First-principles data

Within DFT-r2SCAN, SrLa4Si3O13 [P-3, No. 147] (no spin) is found to have a calculated density of 5.25 g/cm^3 and a cohesive energy per atom of 6.83 eV atom⁻¹. a (110)-oriented MgHgSn2As4 surface [I-4, No. 82] was studied in r2SCAN+rVV10, where its E_surf equals 0.68 J/m². Within TASK, α-As4S4 is found to have a calculated Eg,dir^TASK − Eg,fund^TASK of 0.20 eV. Th3P2Te [P-3m1, No. 164] was studied in DFT-r2SCAN, where its calculated density equals 8.97 g/cm^3, its energy relative to competing phases equals 21 meV atom⁻¹, its cohesive energy per atom equals 6.07 eV atom⁻¹ and its DOS at the Fermi level equals 0.54 per eV per atom. Within DFT-r2SCAN, W2Mo [Fd-3m, No. 227] is found to have an atomic volume of 16.6 A^3/atom. Within DFT-r2SCAN, Y2AuGa3 [P3m1, No. 156] is found to have an enthalpy of formation of -0.82 eV atom⁻¹. K3Tl(TeO3)2 [P3, No. 143] was studied in r2SCAN+rVV10, where its calculated density equals 4.70 g/cm^3, its energy relative to competing phases equals 13 meV atom⁻¹ and its cohesive energy per atom equals 3.76 eV atom⁻¹. a (001)-oriented TcCd11As24 surface [C222, No. 21] was studied in DFT-r2SCAN, where its E_surf equals 0.55 J/m².